Simulation summary

At the PBEsol level, Hf3SiO8 (#215) (lattice parameters set to Hf3GeO8 values) shows a calculated minimum direct energy gap of 4.226 eV.